Computed values

According to r2SCAN, Sr₂Ca₂Au₃ [R-3m, #166] has a per-atom electron population of the occupied Au(5d) states of 9.9 and an Au 5d-band center vs. EF (occupied states) of -4.77 eV.
At the r2SCAN+U level, Cu2FeAlO4 [P-3m1] shows a linear pressure coefficient of Eg of -9.7 meV/GPa, a computed volumetric deformation potential of the energy gap of 1.58 eV, a computed volume deformation potential of the minimum direct band gap of 1.21 eV, a volume dependence of the magnetic moment, ∂ln m/∂ln V of 0.07 and a bulk modulus (K) of 162 GPa.
At the r2SCAN level, Sc₂AgGa₂ [P4/mbm, #127] shows a R(450 nm) of 46 %, a R(550 nm) of 50 %, a R(633 nm) of 48 % and a R(650 nm) of 49 %.
According to HSE06, Tl₆IBr₅ [C2/m, #12] has a computed bandgap of 2.66 eV.
According to r2SCAN, RhSnIrO6 [P42nm] has an average QTAIM charge of Rh of 1.59 e, an average QTAIM charge of Sn of 2.60 e, an average QTAIM charge of Ir of 1.99 e and an average QTAIM charge of O of -1.03 e.
At the r2SCAN level, ZrRh₂Ag [P4/mmm, #123] shows an unscreened free-carrier plasma energy ħω_p of 4.26 eV, a minimum unscreened ħω_p over polarizations of 3.72 eV, a lowest plasmon frequency of 9.54 eV, a solar absorptance αs (opaque) of 43 %, a VLT (10 nm film) of 10 % and a hyperbolic bandwidth of 0.00 eV.
According to r2SCAN, V₅MoSb₂ [P-4m2, #115] has a R(450 nm) of 61 %, a R(550 nm) of 61 %, a R(633 nm) of 64 % and a R(650 nm) of 64 %.
At the r2SCAN+rVV10 level, Rb₂AcSbTe₄ [P2/m, #10] shows a computed minimum vertical band gap in the presence of SOC of 1.38 eV.